First-principles data

Calculations on a Zn atom (neighbours O at 1.91, 1.95, 2.01 and 2.12 Å; nearest metal Ga at 3.06 Å; 6.27 Å from the defect) at an O vacancy (charge +1; the missing O was bonded to 2 Ga and 1 Zn; nearest metals Ga at 1.1 Å, Zn at 2.1 Å, Ga at 2.8 Å, Ga at 3.0 Å and Ga at 3.2 Å) in am-InGaZnO4 with HSE06 on r2SCAN geometries (remark: not checked against measurements; a learned potential made the glass; the isotropic part lacks core polarization; this form is never the stable one in HSE06) yield a zinc-67 isotropic hyperfine constant of 6.9 MHz, a ⁶⁷Zn hyperfine principal value (smallest in magnitude) of 6.4 MHz, an intermediate-magnitude principal value of the ⁶⁷Zn hyperfine tensor of 6.6 MHz and a zinc-67 principal hyperfine parameter A of largest magnitude of 7.6 MHz.